* clean (0001) surface of ruthenium, surface Ru atom (bonded to H and 9 Ru, and to N of the adsorbate; 0.1 Å above the adsorbate-free surface's top heavy atom) beside the adsorbed product of the step NH2* → NH* + H* (earlier: NH2 is adsorbed alone), adsorbate coverage of 0.99 per nm²: r²SCAN on r²SCAN+rVV10 geometries (remark: the product may have lower forms) Bader charge on Ru in the ground state 0.25 e, QTAIM charge of Ru in the presence of the core hole, including the hole's charge -0.07 e